Simulation summary

According to RPBE, Si dangling bond with two Si and one O back bonds near the Si(001)/HfO2 interface (0.6 Å into the Si from interface 2, the lower (001) face of Si against HfO2, total charge 0, reaction: among the atoms of Si-F + H2O, a step that breaks Si-F, Hf-O, O-Hf, Hf-O and O-H and forms Si-O, O-Hf, O-H, Hf-F and Hf-O) (remark: one path at one site in one model; an end point may not be fully relaxed; not checked against measurements) has an energy of the reaction's starting structure, taking the isolated uncharged passivated site plus H2O in vacuum as zero of -0.18 eV.